DFT results

Crystal; System; Functional; Remark; Result
excess Nb atom in non-crystalline TiN; relaxed from the largest voids, mean over sites; RPBE on r2SCAN geometries; "the same calculation in r2SCAN missed its lab check; a learned potential made the glass; the glass settled further at some sites; some hops don't start from their lowest state; single hops understate the barrier to diffusion"; "energy barrier of the most facile single hop 2.15 eV; insertion energy at the transition state of the easiest hop, with respect to bulk Nb 2.69 eV"
excess V atom in non-crystalline Ti38B25N37; relaxed from the largest voids, mean over sites; RPBE on r2SCAN geometries; "the same calculation in r2SCAN missed its lab check; a learned potential made the glass; the glass settled further at some sites; single hops understate the barrier to diffusion"; "energy barrier of the most facile single hop 1.91 eV; insertion energy at the transition state of the easiest hop, with respect to bulk V 1.44 eV"
an extra K atom in amorphous Ru50Ti50; relaxed from the largest voids, mean over sites; PBEsol on r2SCAN geometries; "the same calculation in r2SCAN missed its lab check; a learned potential made the glass; the glass settled further at some sites; single hops understate the barrier to diffusion"; energy barrier of the most facile single hop 1.04 eV
excess Bi atom in non-crystalline Mo2C; relaxed from the largest voids, mean over sites; RPBE on r2SCAN geometries; "the same calculation in r2SCAN missed its lab check; a learned potential made the glass; other atoms move most in some hops; single hops understate the barrier to diffusion"; "energy barrier of the most facile single hop 2.09 eV; insertion energy at the transition state of the easiest hop, with respect to bulk Bi 5.49 eV"
excess P atom in non-crystalline Ru50Zr50; relaxed from the largest voids, mean over sites; RPBE on r2SCAN geometries; "the same calculation in r2SCAN missed its lab check; a learned potential made the glass; single hops understate the barrier to diffusion"; energy barrier of the most facile single hop 0.67 eV
excess K atom in non-crystalline W50Si20N30; relaxed from the largest voids, mean over sites; r2SCAN meta-GGA; "this method missed its lab check; a learned potential made the glass; other atoms move most in some hops; single hops understate the barrier to diffusion"; "energy barrier of the most facile single hop 2.52 eV; insertion energy at the transition state of the easiest hop, with respect to bulk K 5.35 eV"
excess Re atom in non-crystalline Cu50Zr50; relaxed from the largest voids, mean over sites; RPBE on r2SCAN geometries; "the same calculation in r2SCAN missed its lab check; a learned potential made the glass; single hops understate the barrier to diffusion"; energy barrier of the most facile single hop 0.76 eV
excess Mg atom in non-crystalline Hf41Si11N48; relaxed from the largest voids, mean over sites; PBEsol on r2SCAN geometries; "the same calculation in r2SCAN missed its lab check; a learned potential made the glass; single hops understate the barrier to diffusion"; "energy barrier of the most facile single hop 1.42 eV; insertion energy at the transition state of the easiest hop, with respect to bulk Mg 1.60 eV"
excess Be atom in non-crystalline Ni55W45; relaxed from the largest voids, mean over sites; r2SCAN meta-GGA; "this method missed its lab check; a learned potential made the glass; single hops understate the barrier to diffusion"; energy barrier of the most facile single hop 1.29 eV
excess B atom in non-crystalline W50Si20N30; relaxed from the largest voids, mean over sites; RPBE on r2SCAN geometries; "the same calculation in r2SCAN missed its lab check; a learned potential made the glass; the glass settled further at some sites; some hops end in hardly any well; single hops understate the barrier to diffusion"; "energy barrier of the most facile single hop 0.93 eV; insertion energy at the transition state of the easiest hop, with respect to bulk B 1.10 eV"
an extra Re atom in amorphous Ru46W28N26; relaxed from the largest voids, mean over sites; r2SCAN meta-GGA; "this method missed its lab check; a learned potential made the glass; single hops understate the barrier to diffusion"; energy barrier of the most facile single hop 1.57 eV
excess Re atom in non-crystalline Ta50C25N25; relaxed from the largest voids, mean over sites; RPBE on r2SCAN geometries; "the same calculation in r2SCAN missed its lab check; a learned potential made the glass; a lower path may be missing; the glass settled further at some sites; single hops understate the barrier to diffusion"; "energy barrier of the most facile single hop 2.01 eV; insertion energy at the transition state of the easiest hop, with respect to bulk Re 2.79 eV"
excess P atom in non-crystalline Ni50Zr50; relaxed from the largest voids, mean over sites; r2SCAN meta-GGA; "this method missed its lab check; a learned potential made the glass; single hops understate the barrier to diffusion"; energy barrier of the most facile single hop 0.90 eV
excess La atom in non-crystalline Ti47N33O20; relaxed from the largest voids, mean over sites; RPBE on r2SCAN geometries; "the same calculation in r2SCAN missed its lab check; a learned potential made the glass; other atoms move most in some hops; the glass settled further at some sites; single hops understate the barrier to diffusion"; "energy barrier of the most facile single hop 1.62 eV; insertion energy at the transition state of the easiest hop, with respect to bulk La 0.96 eV"
an extra Zn atom in amorphous ZrB2; relaxed from the largest voids, mean over sites; r2SCAN meta-GGA; "this method missed its lab check; a learned potential made the glass; single hops understate the barrier to diffusion"; "energy barrier of the most facile single hop 1.87 eV; insertion energy at the transition state of the easiest hop, with respect to bulk Zn 2.48 eV"
excess P atom in non-crystalline Mo2C; relaxed from the largest voids, mean over sites; RPBE on r2SCAN geometries; "the same calculation in r2SCAN missed its lab check; a learned potential made the glass; single hops understate the barrier to diffusion"; "energy barrier of the most facile single hop 1.30 eV; insertion energy at the transition state of the easiest hop, with respect to bulk P 1.13 eV"
excess Sb atom in non-crystalline Mo2C; relaxed from the largest voids, mean over sites; r2SCAN meta-GGA; "this method missed its lab check; a learned potential made the glass; other atoms move most in some hops; single hops understate the barrier to diffusion"; "energy barrier of the most facile single hop 1.83 eV; insertion energy at the transition state of the easiest hop, with respect to bulk Sb 3.53 eV"
excess Au atom in non-crystalline Ni50Ta50; relaxed from the largest voids, mean over sites; r2SCAN meta-GGA; "this method missed its lab check; a learned potential made the glass; other atoms move most in some hops; single hops understate the barrier to diffusion"; energy barrier of the most facile single hop 2.37 eV
excess V atom in non-crystalline W50Si20N30; relaxed from the largest voids, mean over sites; RPBE on r2SCAN geometries; "the same calculation in r2SCAN missed its lab check; a learned potential made the glass; the glass settled further at some sites; single hops understate the barrier to diffusion"; "energy barrier of the most facile single hop 1.48 eV; insertion energy at the transition state of the easiest hop, with respect to bulk V 0.77 eV"
excess Ta atom in non-crystalline Ni55W45; relaxed from the largest voids, mean over sites; r2SCAN meta-GGA; "this method missed its lab check; a learned potential made the glass; single hops understate the barrier to diffusion"; energy barrier of the most facile single hop 2.55 eV
an extra Be atom in amorphous Ta50Si20N30; relaxed from the largest voids, mean over sites; RPBE on r2SCAN geometries; "the same calculation in r2SCAN missed its lab check; a learned potential made the glass; single hops understate the barrier to diffusion"; "energy barrier of the most facile single hop 0.87 eV; insertion energy at the transition state of the easiest hop, with respect to bulk Be 1.08 eV"
excess V atom in non-crystalline Ru70Ta30; relaxed from the largest voids, mean over sites; PBEsol on r2SCAN geometries; "the same calculation in r2SCAN missed its lab check; a learned potential made the glass; some hops end in hardly any well; single hops understate the barrier to diffusion"; energy barrier of the most facile single hop 1.63 eV
excess Au atom in non-crystalline W64B20N16; relaxed from the largest voids, mean over sites; RPBE on r2SCAN geometries; "the same calculation in r2SCAN missed its lab check; a learned potential made the glass; other atoms move most in some hops; the glass settled further at some sites; single hops understate the barrier to diffusion"; "energy barrier of the most facile single hop 1.97 eV; insertion energy at the transition state of the easiest hop, with respect to bulk Au 3.36 eV"
excess Hf atom in non-crystalline Ru80P20; relaxed from the largest voids, mean over sites; PBEsol on r2SCAN geometries; "the same calculation in r2SCAN missed its lab check; a learned potential made the glass; other atoms move most in some hops; single hops understate the barrier to diffusion"; energy barrier of the most facile single hop 2.09 eV